First-principles data

[GGA-PBEsol] ordered Ta0.5Nb0.5As0.5P0.5(100) surface in Imm2, no. 44, 5.0 Å film: work function = 4.71 eV
[GGA-PBE] NiAs-type palladium antimonide(10-10) surface, 3.6 Å film: work function = 4.99 eV
[GGA-PBE] AuSn, (10-10)-cut slab, about 8 Å thick, with Pd for the outermost Sn: work function = 5.05 eV
[GGA-PBE] ZrN (zirconium nitride), (10-10)-cut slab, about 8 Å thick, with Hf for the outermost Zr: work function = 3.71 eV
[GGA-PBE] SrLa, (11-20)-cut slab, about 8 Å thick: work function = 2.63 eV
[DFT-LDA] VOBr (vanadium(III) oxybromide) in Pmmn, no. 59, freestanding sheet, 1 layer: work function = 5.23 eV
[GGA-PBE] LuTiN2(110) surface in P4/mmm, no. 123, 8.9 Å film: work function = 2.20 eV
[PBE+D3(BJ)] In2GaS4 in P3m1, no. 156, freestanding sheet, 1 layer (remark: doubtful): work function = 4.13 eV